First-principles data

Crystal & Case & Functional & Remark & Result \\
\hline
a-Al$_{50}$N$_{50}$ & niobium substituting for aluminum (Nb$_{\mathrm{Al}}$) & HSE06 & this method missed its lab check in oxides; a learned potential made the glass & standard deviation of the vertical +2 → +1 trap level above the valence band edge, taken over sites 0.46 eV; standard deviation of the vertical +1 → +2 trap level above the valence band edge, taken over sites 0.19 eV; standard deviation of the vertical +1 → 0 trap level above the valence band edge, taken over sites 0.19 eV; standard deviation of the vertical 0 → +1 trap level above the valence band edge, taken over sites 0.12 eV; standard deviation of the vertical -1 → 0 trap level above the valence band edge, taken over sites 0.39 eV \\
a-(SiO$_2$)$_{0.58}$(BaO)$_{0.26}$(ZrO$_2$)$_{0.16}$ & - & r²SCAN+rVV10 & a learned potential made the glass & minimum thermal conductivity κ$_{min}$ at room temperature from the Cahill model 0.82 W m-1 K-1; Cahill–Pohl κ$_{min}$(T → ∞) 0.90 W m-1 K-1; longitudinal sound velocity v$_l$ 4.72 km s⁻¹; transverse sound velocity 2.58 km s⁻¹ \\
a-(SiO$_2$)$_{0.83}$(Al$_2$O$_3$)$_{0.135}$(B$_2$O$_3$)$_{0.035}$ & - & r²SCAN+rVV10 & a learned potential made the glass & dens. 2.312 g cm⁻³; elastic modulus 72.174 GPa; mean cation coordination number 3.995; average bond length d$_{avg}$ 1.642 angstrom; per-atom formation energy -2.960 eV/atom \\
a-(ZnO)$_{0.701}$(In$_2$O$_3$)$_{0.201}$(Al$_2$O$_3$)$_{0.097}$ & - & r²SCAN+rVV10 & a learned potential made the glass; this method failed its lab check; its conductivities tend to be low & Allen–Feldman thermal conductivity κ$_{AF}$ at T = 600 K 0.829 W m-1 K-1 \\
a-Hf$_{0.68}$Al$_{0.17}$Si$_{0.15}$O$_{0.766}$N$_{0.766}$ & - & r²SCAN+rVV10 & a learned potential made the glass & high-frequency dielectric constant ε$_∞$ 5.18; static relative permittivity 19.0 \\
amorphous 33.9Na$_2$O·66.1SiO$_2$ & - & r²SCAN+rVV10 & a learned potential made the glass & high-frequency dielectric constant ε$_∞$ 2.24; static relative permittivity 6.70 \\
a-Al$_{42.86}$O$_{42.86}$N$_{14.29}$ & - & r²SCAN+rVV10 & a learned potential made the glass & c$_v$ (harmonic, 100 K) 0.207 J/(g K); c$_v$ (harmonic, 150 K) 0.380 J/(g K); c$_v$ (harmonic, 200 K) 0.538 J/(g K); c$_v$ (harmonic, 250 K) 0.670 J/(g K); c$_v$ (harmonic, 300 K) 0.776 J/(g K); c$_v$ (harmonic, 400 K) 0.922 J/(g K) \\
a-Sb$_{19}$Te$_{47}$S$_{34}$ (at.%) & - & r²SCAN+rVV10 & a learned potential made the glass & mass density ρ$_m$ 4.92 g cm⁻³ \\